## GaN, B(Ga)-Li(Ga), charge -1, C1 symmetry, local vibrational mode: the 7th highest of 9, in a phonon gap
r2SCAN results
remark: its lab check passed, but had no case like this
Δω_harm (⁷Li → ⁶Li at the defect): 7.2 cm⁻¹

## zinc blende ZnS, Al(Zn)-H(i), charge 0, C3v symmetry, local vibrational mode: the 5th highest of 5, in a phonon gap
r2SCAN results
remark: its lab check passed, but had no case like this
Δω_harm (³²S → ³⁴S, one S at 2.58 Å from the defect Al atom): -1.9 cm⁻¹

## AlAs, C(As)-H(i), charge -2, C2v symmetry, local vibrational mode: the 12th highest of 14, in a phonon gap
r2SCAN results
remark: its lab check passed, but had no case like this
change in harmonic wavenumber when the defect's carbon-12 atom is replaced by carbon-13: -1.3 cm⁻¹

## 2H-MoS2 in P63/mmc, N on S's site next to a vacancy of S, 2H polytype, at the measured lattice, charge 0, Cs but nearly C3v symmetry, local vibrational mode: the highest of 3
r2SCAN results
Δω_harm (¹⁴N → ¹⁵N at the defect N): -21.7 cm⁻¹

## cubic Y2O3, N(O)-Si(Y), charge +2, C1 symmetry, local vibrational mode: the 5th highest of 5, mainly a stretch of O-N
r2SCAN results
remark: its lab check passed, but had no case like this; may lie within the host's longitudinal optical band
Δω_harm (¹⁴N → ¹⁵N at the defect N): -8.6 cm⁻¹
harmonic isotopic shift on replacing ¹⁶O with ¹⁸O at a site 1.60 Å from the defect's N: -18.9 cm⁻¹

## A-La2O3, Si(La)-V(La), charge -2, C1 but nearly Cs symmetry, local vibrational mode: the 2nd highest of 5, mainly a stretch of O-Si
r2SCAN results
remark: its lab check passed, but had no case like this
²⁸Si→³⁰Si isotope shift of the harmonic frequency for the defect's Si atom: -7.4 cm⁻¹
harmonic isotopic shift on replacing ¹⁶O with ¹⁸O at a site 1.65 Å from the defect's Si: -27.7 cm⁻¹

## 4H-SiC, P(Si)-V(Si), 4H polytype, charge -1, Cs symmetry, local vibrational mode: the highest of 2, mainly a stretch of C-P
r2SCAN results
harmonic wavenumber shift on replacing ¹²C with ¹³C at a neighboring site 1.70 Å from the defect P atom: -29.0 cm⁻¹

## Ge, S(Ge)-O(i), at the measured lattice, charge +2, Cs symmetry, local vibrational mode: the 2nd highest of 3
r2SCAN results
change in harmonic vibrational frequency upon ¹⁸O labeling of the ¹⁶O atom of the defect: -15.1 cm⁻¹

## monoclinic Ga2O3, Mg(Ga)-Si(Ga), charge 0, at a 6-fold site of Ga and a 4-fold site of Ga, C1 symmetry, local vibrational mode: the 4th highest of 4, mostly of atoms other than the defect's Si
r2SCAN results
remark: its lab check passed, but had no case like this; may lie within the host's longitudinal optical band
²⁸Si→³⁰Si isotope shift of the harmonic frequency for the defect's Si atom: -2.3 cm⁻¹

## zinc-blende GaAs in F-43m, B on Ga's site next to a vacancy of As, charge +1, Cs symmetry, local vibrational mode: the 2nd highest of 3
r2SCAN results
¹¹B→¹⁰B isotope shift of the harmonic frequency for the defect's B atom: 27.5 cm⁻¹

## ferroelectric orthorhombic HfO2, C(O)-Sr(Hf), charge +1, at a 3-fold site of O, C1 symmetry, local vibrational mode: the 2nd highest of 2, an asymmetric O-C-O stretch
r2SCAN results
remark: its lab check passed, but had no case like this
change in harmonic wavenumber when the defect's carbon-12 atom is replaced by carbon-13: -24.7 cm⁻¹
harmonic isotopic shift on replacing ¹⁶O with ¹⁸O at a site 1.42 Å from the defect's C: -14.0 cm⁻¹